First-principles data

PBE0-D3(BJ)//ωB97X-D3(BJ) predicts that the gas-phase ion-pair formation e⁻ + IrH(CO) → IrH⁻ + CO⁺ + e⁻ (remark: not checked against measurements) has a thermochemical threshold Eth(0 K) of 15.34 eV.

HSE predicts that tetragonal (P42/nmc) Hf0.5Zr0.5O2 with Gd on 12.5% of the cation sites and Nb on 12.5% of the cation sites (stress-free, one quasi-random Hf12Zr12Gd4Nb4O64 cell) (remark: the same calculation in r2SCAN+rVV10 missed its lab check; the tetragonal cell is distorted, and is tetragonal only on average) has an average clamped static dielectric constant of 37.3, a lowest principal low-frequency permittivity at constant strain, electronic plus ionic of 23.0, an intermediate principal value of the clamped static dielectric tensor of 42.0 and a largest eigenvalue of the static dielectric tensor at fixed strain of 46.8.

HSE06 on r²SCAN+rVV10 geometries predicts that bilayer 3R-WSe2 with stacking sequence AbA-BcB from bottom to top (at +4% biaxial strain, sites lettered from the bottom, anions in capitals) (remark: not checked against measurements) has a VBM at Γ relative to the vacuum level above of -5.240 eV, a layer 1 character of the valence-band maximum (bottom layer = 1) of 45 %, a layer 2 character of the valence-band maximum (bottom layer = 1) of 55 %, a CBM at K vs. vacuum (top surface) of -4.214 eV, a CBM weight on layer 1 from the bottom of 100 % and a CBM weight on layer 2 from the bottom of 0.00 %.

ωB97M-V//ωB97X-D3(BJ) predicts that the gas-phase dissociative electron attachment e⁻ + Ga(NH3) → Ga⁻ + NH3 (remark: not checked against measurements; an atom's spin-orbit lowering may be too small) has a thermochemical threshold Eth(0 K) of 0.14 eV.